First-principles data

Compound & Space group & System & Theory & Remark & Result \\
\hline
alpha-quartz SiO₂ & - & Tc-on-Si substitution, charge +1, spin 1, about C2 symmetry, nucleus: O with 1 Si at 1.67 Å and 1 Tc at 1.80 Å, 1.8 Å from the atom with the most spin, mean of 2 alike & PBEsol on HSE06 geometries & - & isotropic hyperfine parameter a for ¹⁷O -4.21 MHz; anisotropic part b of the ¹⁷O hyperfine interaction (A∥ = a_iso + 2b) 6.98 MHz; eQV_zz/h at the ¹⁷O nucleus -4.97 MHz; atomic spin population (Voronoi partitioning) 0.170 electrons \\
In-Ga-Zn oxide (amorphous, 3:2:1 metal atomic ratio) & - & In atom (bonded to 5 O at 2.07 to 2.29 Å), defect-free, melt-quenched sample 4 & r2SCAN with semicore states & such values missed their lab check, which had only other elements; a learned potential made the glass & ¹¹⁵In C_Q 171 MHz \\
monoclinic HfO2 & P21/c & Pb on Hf's site, charge -1, spin 1/2, about C1 symmetry, nucleus: O with 2 Hf at 1.99 to 2.08 Å and 1 Pb at 2.18 Å, 2.18 Å from the atom with the most spin & HSE & this charge is never the stable one & local p-channel spin population (PAW-sphere projection) 0.079 electrons \\
amorphous Ga-Zn-O with Ga:Zn = 1:5 & - & O atom (neighbours Ga at 1.78 Å (which has 4 O), Ga at 1.79 Å (4 O); 3.28 Å from the defect) at an O vacancy holding one H (charge -1; as H on metal; the missing O was bonded to 2 Ga and 1 Zn; nearest metals Ga at 1.6 Å, Zn at 2.0 Å, Ga at 2.9 Å, Zn at 3.0 Å and Zn at 3.3 Å) & LAK ΔSCF on r2SCAN geometries & not checked against measurements; a learned potential made the glass; metals trap two of the electrons, and in HSE06 such forms are almost never as stable as charge +1; without the cell's charged background, about 0.2 eV higher per unit of positive charge & ΔEB(O 1s) with respect to the pristine-film O average -0.22 eV \\